First-principles data

Zr₂TiWN₄ (space group No. 12), -0.5% biaxial strain in the (100) plane
functional: PET-OMat-S (machine-learned potential)
elastic strain energy: 0.676 meV/atom
mean in-plane normal stress in the tension-positive convention: -1.974 GPa

Y5N (space group R-3m)
functional: DFT-PBEsol
second-order elastic constant C33: 114.9 GPa
second-order elastic constant C44: 15.43 GPa
Poisson's ratio (Voigt–Reuss–Hill average): 0.286
polycrystalline longitudinal sound velocity: 4.327 km/s
isotropic aggregate VS: 2.367 km/s
ΘD (elastic): 266.8 K

C₁₈H₁₀Cl₂As₂O₄ (space group No. 14)
functional: optB86b-vdW
N(E) within ~0.4 eV of EF: 0.073 states/eV per atom

La4Ge2SSe (space group Cmmm), at 0.5 GPa
functional: AM05
calculated bandgap: 0.00 eV

SrMg₂Cu₂ (space group No. 139)
functional: DFT-r2SCAN
bulk modulus B: 47 GPa

Hg4Zn2S3Te3 (space group P3m1)
functional: DFT (LDA)
remark: doubtful: it includes the strain energy of another functional's geometry
ΔEf: -0.31 eV atom⁻¹

Cs₂MnFeC₆N₆ (space group No. 225)
functional: PBEsol+SOC
magnetic moment: 0.31 Bohr magnetons per atom

AgGaSe2O8 (space group C2/m), +3.6% uniaxial strain along [001]
functional: DFT-PBEsol
elastic strain energy: 1.163 meV/atom
uniaxial stress (+ tensile, − compressive): 1.048 GPa

Au₂Ag₃ (space group No. 10)
functional: DFT (LDA)
remark: doubtful: the k-mesh, or the interpolation on it, may be too coarse
N(E) within ~0.2 eV of EF: 0.236 states/eV per atom

tetragonal scheelite BiVO₄ (space group No. 88), +1.6% biaxial strain in the (001) plane
functional: DFT-PBEsol
CBM effective mass: 1.10 m_e

Pb₂SiGe₂ (space group No. 160), on the lattice of Sn2SiGe2
functional: optB88-vdW
calculated bandgap: 0.00 eV

MgCdHg2Se4 (space group P3m1), -2% biaxial strain in the (0001) plane
functional: DFT-r2SCAN
V/N: 28.0 Å^3/atom

rock-salt GaN, +0.75% biaxial strain in the (110) plane
functional: DFT-HSE06
mass per unit volume: 7.372 g cm⁻³
average nearest-neighbor distance ⟨dNN⟩: 2.109 Å
minimum distance from Ga to its nearest neighbors: 2.109 Å
maximum distance from Ga to its first-shell neighbors: 2.120 Å
strain component in the direction normal to (110): -0.323 %
expt.: unstrained GaN (P63mc): density = 6.15 g/cm³ (298 K)

Rb₂SeBr₆ (space group No. 225), on the lattice of Rb2SeCl6
functional: vdW-DF-C09
calculated bandgap: 0.80 eV

CaSeO3 (space group P21/c), -1.5% biaxial strain in the (010) plane
functional: DFT-r2SCAN
CBM effective mass: 1.38 m_e

FeIr4In3 (space group P4/mmm)
functional: DFT (LDA)
magnetic moment: 0.50 Bohr magnetons per atom

Ba₂MnTeO₆ (space group No. 123)
functional: DFT-r2SCAN
calculated bandgap: 0.00 eV

BaCa₂Cu₂In₂ (space group No. 166)
functional: optPBE-vdW
calculated bandgap: 0.00 eV

Co₃Ru (space group No. 187)
functional: DFT-r2SCAN
remark: doubtful: it includes the strain energy of another functional's geometry
ΔEf: 0.16 eV atom⁻¹

Ru₅NiSi₆ (space group No. 12), -1% uniaxial strain along [010]
functional: DFT-r2SCAN
V/N: 12.2 Å^3/atom

Sn₂ZnO₃ (space group No. 11)
functional: vdW-DF3-opt1
harmonic average of the effective mass of holes over crystal directions: 0.842 m_e

PbHgSi₂P₄ (space group No. 82)
functional: DFT-HSE06
remark: doubtful: it includes the strain energy of another functional's geometry
ΔEf: 0.01 eV atom⁻¹

A15 Mo₃Pt (space group No. 223), -2% biaxial strain in the (001) plane
functional: MACE-MPA-0 (machine-learned potential)
elastic strain energy: 19.96 meV/atom
mean in-plane normal stress in the tension-positive convention: -10.65 GPa

WNb2S4Se2 (space group P3m1)
functional: BEEF-vdW
V/N: 21.9 Å^3/atom